{"compound": "Hf2ZrO6", "space_group": "P42/mnm", "method": "a learned potential, Reuss's bound at 300 K, on a structure that the potential relaxed and DFT didn't", "Reuss bulk modulus at 300 K by a learned potential [GPa]": 219.0}
{"compound": "ordered Ta0.25Nb0.75N", "space_group": "P-6m2, no. 187", "method": "a learned potential, Reuss's bound at 300 K, on a structure that the potential relaxed and DFT didn't", "Reuss bulk modulus at 300 K by a learned potential [GPa]": 333.4}
{"compound": "Ti3V2MoB12", "space_group": "P6/mmm, no. 191", "method": "a learned potential, Reuss's bound at 300 K, on a structure that the potential relaxed and DFT didn't", "Reuss bulk modulus at 300 K by a learned potential [GPa]": 261.7}
{"compound": "Tc2ZnSi3", "space_group": "Amm2, no. 38", "method": "a learned potential, Reuss's bound at 300 K, on a structure that the potential relaxed and DFT didn't", "Reuss bulk modulus at 300 K by a learned potential [GPa]": 211.8}
{"compound": "sapphire (Al2O3)", "observed": "bulk modulus = 254 GPa (corundum, adiabatic)", "method": "a learned potential, Reuss's bound at 300 K, on a structure that the potential relaxed and DFT didn't", "Reuss bulk modulus at 300 K by a learned potential [GPa]": 254.2}
{"compound": "Al2W3N6", "space_group": "Cm, no. 8", "method": "a learned potential, Reuss's bound at 300 K, on a structure that the potential relaxed and DFT didn't", "Reuss bulk modulus at 300 K by a learned potential [GPa]": 294.2}
{"compound": "LiFeAsO4", "space_group": "C2221, no. 20", "method": "a learned potential, Reuss's bound at 300 K, on a structure that the potential relaxed and DFT didn't", "Reuss bulk modulus at 300 K by a learned potential [GPa]": 41.4}
{"compound": "Re3Tc5OsGe", "space_group": "Pm, no. 6", "method": "a learned potential, Reuss's bound at 300 K, on a structure that the potential relaxed and DFT didn't", "Reuss bulk modulus at 300 K by a learned potential [GPa]": 318.0}
{"compound": "BeSiN2", "space_group": "Pmc21, no. 26", "method": "a learned potential, Reuss's bound at 300 K, on a structure that the potential relaxed and DFT didn't", "Reuss bulk modulus at 300 K by a learned potential [GPa]": 234.9}
{"compound": "Ni11Ir", "space_group": "P4/mmm", "method": "a learned potential, Reuss's bound at 300 K, on a structure that the potential relaxed and DFT didn't", "Reuss bulk modulus at 300 K by a learned potential [GPa]": 195.9}
{"compound": "ZrNb2O6", "space_group": "P21/c, no. 14", "method": "a learned potential, Reuss's bound at 300 K, on a structure that the potential relaxed and DFT didn't", "Reuss bulk modulus at 300 K by a learned potential [GPa]": 232.5}
{"compound": "LiBeTiF7", "space_group": "R3, no. 146", "method": "a learned potential, Reuss's bound at 300 K, on a structure that the potential relaxed and DFT didn't", "Reuss bulk modulus at 300 K by a learned potential [GPa]": 11.5}